First-principles data

ordered Cs₀.₂₅Rb₀.₂₅K₀.₅Br (space group P2/m, monoclinic), fixed CsRbK₂Cl₄ cell; HSE06; computed E_gap: 5.75 eV
ordered Mo₀.₅W₀.₅O₃ (space group Cmm2, orthorhombic); PBEsol (remark: doubtful); total (electronic + ionic) dielectric constant: 21.3
Sr₂LaAl₉ (space group R-3m, rhombohedral); SCAN; density of states within about 0.4 eV of the Fermi energy: 0.438 states/eV per atom
Co₂AlNi₂ (space group C2/m, monoclinic); SevenNet-0 (machine-learned potential); Voigt–Reuss–Hill shear modulus: 61.48 GPa; aggregate Young's modulus Y (VRH): 167.1 GPa; ν_VRH: 0.359; longitudinal wave speed c_L in a polycrystal: 5.981 km/s; shear sound speed (polycrystalline): 2.808 km/s; Θ_D (elastic): 421.0 K